Simulation summary

A Cd-for-Ga substitution next to an As-for-N substitution (Cd_Ga–As_N) in GaN (charge 0, spin 1/2, about Cs symmetry, nucleus: N with 3 Ga at 1.90 to 1.92 Å and 1 Cd at 2.12 Å, 3.47 Å from the atom with the most spin, mean of 3 alike) was studied in HSE06, where its a_iso(¹⁴N) equals 5.42 MHz, its ¹⁴N anisotropic hyperfine constant b (A∥ = a + 2b) equals 3.71 MHz, its ¹⁴N quadrupole coupling constant e²qQ/h equals -0.65 MHz, its electric field gradient asymmetry parameter equals 0.48, its N↑ − N↓ in the atom's Voronoi cell equals 0.067 electrons and its s-orbital spin population in the atom's PAW sphere equals 0.003 electrons. Within HSE06, interstitial N next to interstitial N in wurtzite AlN [P63mc] (charge +1, spin 1/2, about C1 symmetry, nucleus: N with 2 N at 1.34 to 1.40 Å and 2 Al at 1.81 to 2.28 Å, part of the defect and with the most spin) is found to have an a_iso(¹⁴N) of 22.1 MHz, a ¹⁴N anisotropic hyperfine constant b (A∥ = a + 2b) of 26.2 MHz, a ¹⁴N quadrupole coupling constant e²qQ/h of 4.18 MHz, an electric field gradient asymmetry parameter of 0.43, a N↑ − N↓ in the atom's Voronoi cell of 0.429 electrons and a s-orbital spin population in the atom's PAW sphere of 0.013 electrons. Within DD-PBE0 on HSE06 geometries, a vacant B site next to an O-for-N substitution (Va_B–O_N) in h-BN [P63/mmc, hexagonal] (at the measured lattice, charge -1, spin 1/2, about C2v symmetry, nucleus: N with 2 B at 1.39 to 1.40 Å, with the most spin, mean of 2 alike) is found to have an a_iso(¹⁴N) of 102 MHz, a ¹⁴N anisotropic hyperfine constant b (A∥ = a + 2b) of 22.1 MHz, a ¹⁴N quadrupole coupling constant e²qQ/h of -0.80 MHz and a N↑ − N↓ in the atom's Voronoi cell of 0.447 electrons.